Calculated properties

Task: estimate the r2SCAN meta-GGA result for Bi2FeAlO6 (P4/mmm) (remark: doubtful).
Answer: magnetization M 0.23 μB/atom

Task: estimate the PW91 result for ordered Cd₂P₃I₀.₅Cl₀.₅ (C2, No. 5) (remark: doubtful: it includes the strain energy of another functional's geometry).
Answer: formation energy from the elements -0.33 eV atom⁻¹

Q: What does MEAM (force field) give for Fe2Co3Ni3 (Pmmm)?
A: The Voigt–Reuss–Hill shear modulus is 91.38 GPa, the Young's modulus (Voigt–Reuss–Hill average) is 238.8 GPa, the Poisson's ratio (Voigt–Reuss–Hill average) is 0.307, the vL (polycrystal) is 6.181 km s⁻¹, the isotropic aggregate VS is 3.263 km s⁻¹ and the elastic Debye temperature θD is 484.9 K.

Q: What does DFT (PBE) give for TaNbCSi (R3m)?
A: The formation energy from the elements is -0.43 eV atom⁻¹.

Task: estimate the DFT (PBE) result for δ-molybdenum mononitride (P6₃mc, No. 186) (-1.5% biaxial strain in the (0001) plane, other dimensions held).
Answer: density of electronic states g(E) within roughly 0.4 eV on either side of the Fermi level 0.410 states/eV per atom, strain energy 11.32 meV per atom and average in-plane stress (tensile positive) -11.72 GPa

Task: estimate the DFT (PBEsol) result for an ultrathin sheet of niobium disulphide.
Answer: mean NN distance 2.460 Å, thickness between the outermost atoms 3.113 Å, length of lattice vector a 3.300 Å and avg. NN distance at the Nb site (6 neighbors) 2.460 Å

Task: estimate the optB88-vdW result for gallium(III) phosphide (P6₃/mmc, No. 194).
Answer: frequency of the lowest Γ-point optical mode (negative values denote imaginary frequencies) -133.7 1/cm

Task: estimate the DFT (PBE) result for HfZrVRe₃ (P6₃mc, No. 186) (-1.5% biaxial strain in the (0001) plane).
Answer: (0001) out-of-plane strain 1.497 %

Task: estimate the SevenNet-l3i5 (machine-learned potential) result for YSc₄GaN₆ (C2, No. 5).
Answer: bulk modulus 194 GPa

Q: What does RPBE give for Pd₃Ni₄ (R3̄m, No. 166) (no spin) (remark: doubtful)?
A: The density of electronic states g(E) within roughly 0.4 eV on either side of the Fermi level is 1.960 states/eV per atom.

Q: What does PET-MAD-S 1.6+D3(BJ) (machine-learned potential) give for SrPbAsBr (Pmm2, No. 25) (remark: without LO-TO splitting)?
A: The highest phonon wavenumber at q = 0 (without LO–TO splitting) is 183 1/cm.

Q: What does PET-OMat-S (machine-learned potential) give for CoPdSi₂ (P2₁, No. 4) (+3% uniaxial strain along [010], other dimensions held)?
A: The strain energy is 7.659 meV per atom and the longitudinal stress in uniaxial tension (+) or compression (−) is 6.040 GPa.